formula; symmetry; method; Debye temperature derived from elastic moduli [K]
CaNiSi2; Cmcm; HSE; 505.2
As4B2In3Sb; Cm; PET-MAD-S 1.6 (machine-learned potential); 307.2